{"formula": "tetragonal ZnBeTe2", "sg": "No. 122", "case": "temperature: 300", "xc": "Boltzmann equation in r2SCAN+rVV10", "mean lattice thermal conductivity in r2SCAN with dispersion forces at 300 K [W/(m K)]": 16.8, "lattice thermal conductivity in its worst direction at 300 K by the Boltzmann equation in r2SCAN [W/(m K)]": 15.94, "ratio of the best direction's lattice thermal conductivity to the worst's at 300 K by the Boltzmann equation in r2SCAN": 1.08, "mean width of the phonons, as a share of their frequency, at 300 K by the Boltzmann equation in r2SCAN [%]": 0.51, "share of the lattice thermal conductivity that is tunnelling between modes at 300 K by the Boltzmann equation in r2SCAN [%]": 0.85}
{"formula": "rhombohedral germanium diselenide", "sg": "No. 166", "xc": "Boltzmann equation in r2SCAN+rVV10", "remark": "without scattering by electrons", "mean lattice thermal conductivity in r2SCAN with dispersion forces at 300 K [W/(m K)]": 5.4}